GGA-PBE run on Fe₃Co₂Ni (space group Cmmm), -1.5% strain applied along the [010] axis finished: average volume per atom = 11.4 Å³/atom
PBE+SOC run on zincblende GaP (space group F4̄3m) finished: calculated minimum direct band gap = 1.570 eV; vs measured: smallest direct gap = 2.77 eV (E0 transition)
GGA-PBEsol run on Co2Ni2SiGe3 (space group Pm), +0.8% biaxial strain in the (001) plane finished: lattice parameter a = 5.288 Å, lattice constant b = 3.329 Å, lattice parameter c = 5.780 Å, volumetric mass density = 7.854 g/cc, average nearest-neighbor distance = 2.304 Å, shortest Co–neighbor distance in the first coordination shell = 2.331 Å
GGA-PBEsol run on ordered Cd₀.₅Zn₀.₅WO₄ (space group P2), +2.4% strain along the [100] axis, no transverse cell relaxation (remark: doubtful) finished: directionally averaged hole effective mass (harmonic mean) = 1.076 mₑ, strain energy per atom = 3.735 meV/atom
LDA run on SrNi₂As₂ (space group I4/mmm), +1% equibiaxial strain in (001) finished: density of electronic states g(E) within roughly 0.2 eV on either side of the Fermi level = 0.598 states/eV per atom
GGA-PBEsol run on K₃AgCr₂O₈ (space group P3̄m1) finished: calculated energy band gap = 2.10 eV
GGA-PBEsol run on Sn₂Cu₅Te₇ (space group C2), -3% strain along the [001] axis, no transverse cell relaxation finished: average nearest-neighbor distance = 2.544 Å, shortest Cu–neighbor distance in the first coordination shell = 2.502 Å, maximum first-shell Cu–neighbour separation r_max = 2.517 Å
PBEsol+D3 run on SiC (space group P6̄m2) finished: density of electronic states g(E) within roughly 0.2 eV on either side of the Fermi level = 0.273 states/eV per atom, average vF = 11.18 10⁵ m/s
PET-OMat-S (machine-learned potential) run on ZnBi2O6 (space group P42/mnm), +3% biaxial strain in the (001) plane, other dimensions held finished: strain energy per atom = 16.68 meV/atom, mean in-plane stress σ∥ (positive = tensile) = 6.081 GPa
WC run on BaSn₃ (space group Pm3̄m) (remark: without LO-TO splitting) finished: highest optical phonon frequency at Γ = 142 cm^-1
LDA run on Cu₃Mg (space group P3̄m1), at 2 gigapascals finished: calculated energy band gap = 0.00 eV
PET-OMat-S (machine-learned potential) run on AlBP₂ (space group P3m1), +1% equibiaxial strain in (0001) finished: strain energy per atom = 2.118 meV/atom, mean in-plane stress σ∥ (positive = tensile) = 2.053 GPa
GGA-PBEsol run on SrCd4S5 (space group R-3m), at 3 GPa finished: calculated energy band gap = 0.79 eV
GGA-PBEsol run on Cr₂Tl (space group I4/mmm), +3% equibiaxial strain in (001) finished: out-of-plane strain ε⊥ for the (001) orientation = -3.817 %
r²SCAN run on CdSnO2 (space group Imma) (remark: doubtful) finished: directionally averaged hole effective mass (harmonic mean) = 0.440 mₑ
LDA run on fluorite-type NiSi₂, +0.75% [001]/[110] shear strain (remark: without LO-TO splitting) finished: highest optical phonon frequency at Γ = 338 cm^-1
PBE+D3(BJ) run on TaReS₂Se₂ (space group P6̄m2) finished: volumetric mass density = 8.471 g/cc, average nearest-neighbor distance = 2.489 Å, lattice parameter a = 3.329 Å, lattice parameter c = 12.04 Å, average distance from the Re site to its 6 nearest neighbors = 2.403 Å
GGA-PBEsol run on FePt2Ni (space group Pmmm), +2.4% uniaxial strain along [001], other dimensions held finished: average nearest-neighbor distance = 2.643 Å, shortest Fe–neighbor distance in the first coordination shell = 2.652 Å, maximum first-shell Fe–neighbour separation r_max = 2.757 Å
rev-vdW-DF2 run on beta-PtI₂, +1.5% [100]/[010] shear strain finished: average nearest-neighbor distance = 2.625 Å, shortest I–neighbor distance in the first coordination shell = 2.618 Å, maximum first-shell I–neighbour separation r_max = 2.660 Å
GGA-PBEsol run on AgIrCo₂ (space group P4/mmm) finished: Drude plasma frequency for light polarized along c = 6.546 eV, product of resistivity and electron mean free path, averaged over directions = 6.133 10⁻¹⁶ Ω m², ρλ perpendicular to the c-axis = 6.199 10⁻¹⁶ Ω m², out-of-plane (c-axis) ρλ product = 6.005 10⁻¹⁶ Ω m²
GGA-PBE run on Sc2AlN3 (space group Immm), -0.5% biaxial strain in the (001) plane finished: calculated energy band gap = 0.43 eV
GGA-PBE run on La₂BiFeO₆ (space group P6̄m2) finished: density of electronic states g(E) within roughly 0.2 eV on either side of the Fermi level = 0.295 states/eV per atom, spin polarization near EF = 0.72 %, largest local magnetic moment (spin contribution) = 3.438 μB
SCAN run on NbCoSi (space group P6̄2m), +3.38% [0001]/[11̄00] shear strain finished: density of electronic states g(E) within roughly 0.2 eV on either side of the Fermi level = 0.703 states/eV per atom
r²SCAN run on Ba₃NAs (space group Pm3̄m), -0.5% strain applied along the [111] axis finished: strain energy per atom = 0.200 meV/atom, uniaxial tensile stress (negative in compression) = -0.306 GPa